DFT results

* amorphous WO3 with 4.1 OH per nm² (a model of tungsten's native oxide), reaction O-H* + MoF6 → O-MoF5* + HF, 1.46 nm² cell: ωB97M-V//r2SCAN+rVV10 (remark: not checked against measurements; one patch of a glass that a learned potential made) reaction energy including product desorption, relative to the separated reactants -0.34 eV
* hydroxylated m-HfO2(-111), OH_t = 2.3 nm⁻² and OH_br = 2.3 nm⁻² (t = terminal, br = bridging), reaction O-Hf(NMe2)3* → O-Hf(NMe2)(NMeCH2)* + HNMe2 (hydrogen transfer between ligands; following O-H* + Hf(NMe2)4 → O-Hf(NMe2)3* + HNMe2; the grafted Hf is bonded to two O of the surface), A = 1.31 nm² per surface cell: r2SCAN+rVV10 (remark: not checked against measurements) ΔE_rxn (separated products) 2.35 eV, surface reaction energy excluding product desorption 1.07 eV, desorption energy of the volatile product 1.28 eV
* B_i in a supercell of a-HfO2 between TiN(001) electrode slabs with an added 5.2 O per nm², interface 1, 2.4 Å from the electrode's surface plane, 8.6×10¹³ /cm²: DFT-HSE06 (remark: one site in one model; includes a wider rearrangement of the stack; another form of the defect shifts it differently; only its sign was checked against measurements) ΔΦ_e, positive for increasing effective work function -0.08 eV
* InGaZnO4 in the amorphous state, O atom (bonded to 1 In, 1 Ga and 2 Zn at 1.86 to 2.25 Å), pristine, quenched model 1: HSE06 on r2SCAN geometries (remark: such values missed their lab check; a learned potential made the glass) C_Q (e²qQ/h) of ¹⁷O 2.74 MHz
* an isolated pair of neutral V and Ta atoms, lowest electronic state found, the interaction energy over the bare nuclei's repulsion: scalar-relativistic r2SCAN (remark: not checked against measurements; r2SCAN's free V atom has a configuration that isn't the lowest in CCSD(T); lacks spin-orbit coupling, which matters here) V(r)/[Z₁Z₂e²/(4πε₀r)] at a separation of 1.6 Å 6.11e-05, V(r)/[Z₁Z₂e²/(4πε₀r)] at a separation of 1.8 Å -0.000162, V(r)/[Z₁Z₂e²/(4πε₀r)] at a separation of 2 Å -0.000219
* Si0.5Ge0.5(100), with OH on each dimer's Si and H on its Ge, on alternate sides of the row, (dimethylamino)trimethylsilane adsorbed, A = 1.22 nm² per cell: ωB97M-V//r2SCAN+rVV10 (remark: not checked against measurements; one random arrangement of the alloy) molecular E_ads, negative for exothermic adsorption -0.83 eV
* the gas-phase ion-pair formation e⁻ + SiH2(NMe3) → SiH(NMe3)⁺ + H⁻ + e⁻: ωB97M-V//ωB97X-D3(BJ) (remark: not checked against measurements) minimum energy thermochemically required for the reaction at 0 K 8.40 eV
* Ni/1H-MoTe2 free-standing monolayer with one Te2 double vacancy, both Te atoms of a column removed (one Ni atom), where the atom settles on the sheet: r2SCAN+rVV10 (remark: this method missed its lab check) distance from the sheet's mid-plane 1.80 Å
* 4H-SiC, carbon-hydrogen pair (C_Si–H_i), 4H polytype, charge +1, on the Si site with 4 C at 1.88 to 1.89 Å, atom: C with 3 C at 1.53 to 1.54 Å, part of the defect: r2SCAN ΔSCF (remark: such values missed their lab check; less sure, as charge may have moved towards the hole) C 1s core-level binding energy shift relative to the average over C sites in the perfect crystal 3.84 eV, ΔE_B(C 1s) due to final-state effects (vs. site-averaged C in the pristine host) -0.60 eV
* aqueous [RuO(OH)4], square pyramidal, singlet: B3LYP-D4/C-PCM with 12 explicit outer waters (remark: a structure keeps a stray imaginary mode) Ru–oxo bond length (avg.) 1.636 Å, Ru–O(H) bond length (avg.) 1.895 Å, average number of HBs donated to the outer solvating waters 3.3, average number of solute–outer water hydrogen bonds with the solute as acceptor 4.7
* Cl adsorbed on clean Cu(100), coverage 3.9 nm⁻², reaction HCl(g) → Cl(surface) + 1/2 H2(g), surface area of 1.01 nm² per cell: RPBE//r2SCAN+rVV10 (remark: r2SCAN+rVV10 missed its lab check) mean reaction energy between zero coverage and this coverage -0.76 eV
* SiH4 adsorbed at the bare (10-10) facet of GaN, molecular adsorption, coverage 1.01 nm⁻²: RPA@PBEsol//r2SCAN+rVV10 (remark: not checked against measurements; at best metastable, as a reacted form is lower in r2SCAN+rVV10) E_slab+ads − E_slab − E_ads,free -0.29 eV
* amorphous multicomponent oxide with In, Ga and Zn cations in a mole ratio of 1:3:2, O atom (bonded to 2 In and 1 Zn; 2.74 Å from the defect) at an O vacancy holding two H (charge 0; as two H on metals; the missing O was bonded to 2 Ga and 1 Zn; nearest metals Ga at 1.7 Å, Zn at 2.0 Å, Ga at 2.0 Å, Ga at 3.1 Å and In at 3.4 Å): DFT-r2SCAN (remark: such values missed their lab check; a learned potential made the glass) C_Q (e²qQ/h) of ¹⁷O -1.90 MHz, quadrupole asymmetry parameter η 0.86
* wurtzite AlN, hydrogen interstitial (H_i), defect charge +1, conc. 1E20 cm-3, w/o free-carrier scattering, directional avg.: PBEsol (partly with r2SCAN force constants) + T-matrix and Boltzmann transport (remark: the same calculation in r2SCAN missed its lab check on dopants that give free carriers; the defect's scattering is probably a little low; rough, as an atom is too loosely held to be harmonic) lattice thermal conductivity κ_L at 300 K for a boundary mean free path of 20 nm 27.3 W/(m·K), lattice thermal conductivity κ_L at 300 K for a boundary mean free path of 100 nm 56.8 W/(m·K), lattice thermal conductivity κ_L at 300 K for a boundary mean free path of 1000 nm 88.7 W/(m·K)
* gaseous SbHF2, name: difluorohydridoantimony: ωB97X-D3(BJ) distance between the antimony and hydrogen atoms 1.714 Å, distance from the antimony centre to a ligand fluorine atom 1.903 Å, angle between two Sb–F bonds 96 deg, F–Sb–H interatomic angle 93 deg
* reaction Rh(cod)(Cp)* → Rh(cyclo[CCHCHCHCH])(cod)* + H* on Rh(111) precovered with 5.1 O per nm², 1.57 nm² cell, cod: 1,5-cyclooctadiene: r2SCAN+rVV10//rev-vdW-DF2 (remark: the same calculation in rev-vdW-DF2 missed its lab check on clean surfaces' barriers; the barrier may be too high, as the path starts above the reactants' lowest state; the slab's lower magnetic state isn't used) E_a from the adsorbed reactant 0.62 eV, coverage-induced shift of the transition-state energy from its clean-surface value, both relative to the gas phase 0.13 eV
* C6* (chain) → CCCC* + C2* on Ir(211), chain-C6: a chain of bare carbon atoms: rev-vdW-DF2 (remark: not checked against measurements) energy of reaction with all species adsorbed separately -0.86 eV
* aqueous conversion of [VO2Cl2]⁻ (tetrahedral, singlet) to [VO2Cl2(H2O)]⁻ (trigonal bipyramidal, singlet), water gained or lost referenced to the liquid: r2SCAN-D4/SMD//B3LYP-D4 with no outer waters (remark: not checked against measurements) standard Gibbs energy change at 25 °C 26.8 kJ/mol
* gaseous La(SiH3)Cl2⁻, doublet, anion of: dichloro(silyl)lanthanum: ωB97X-D3(BJ) zero-point vibrational energy 0.652 eV, highest harmonic frequency 2088 cm^-1
* gaseous As(CF3), name: (trifluoromethyl)arsenic: binary-encounter-Bethe (BEB) theory on Hartree-Fock orbitals with an ωB97M-V threshold (remark: not checked against measurements) peak total electron-impact ionisation cross-section 7.52 Å², peak position of the electron-impact ionization cross section 92 eV
* gaseous Hf(NHMe)(OMe)3⁻, doublet, anion of: trimethoxo(methylamido)hafnium: ωB97X-D3(BJ) (remark: the ion is at best metastable) zero-point vibrational energy 4.790 eV
* a Se vacancy with added H near the interface of amorphous HfO2 on monolayer WSe2, 1.6 Å into the monolayer WSe2 from interface 1: HSE06+D3(BJ) (remark: one site in one model; the passivant doesn't stay bonded at the defect; its depth differs with its charge) net spin magnetic moment in charge state +1 0.00 μB, nearest-neighbour distance of the H atom (H–O), q = +1 0.970 Å, IAO charge of the H atom, charge state +1 0.34 e
* a-Si2N2O with mixed termination (1.7 NH2 + 3.4 OH + 3.4 NH per nm²), reaction O-H* + SnCl4 → O-SnCl3* + HCl, A = 1.18 nm² per cell: HSE06-D3(BJ)//r2SCAN+rVV10 (remark: not checked against measurements; its edge-sharing tetrahedra may be unusually reactive; one patch of a glass that a learned potential made; the slab has a lower form) reaction energy from the separated reactants to the adsorbed products -0.50 eV, reaction energy including product desorption, relative to the separated reactants -0.22 eV, ΔE_des (gaseous product) 0.28 eV
* gas-phase dissociative electron attachment e⁻ + Nb(NtBu)Cl2 → Nb(NtBu)Cl + Cl⁻: r2SCAN-D4//ωB97X-D3(BJ) (remark: not checked against measurements) minimum energy thermochemically required for the reaction at 0 K 1.41 eV